Simulation summary

tetragonal TaIrPtZn (I-4m2, tetragonal)
functional: HSEsol
average DOS within approximately ±0.4 eV of the Fermi level: 0.129 states/eV per atom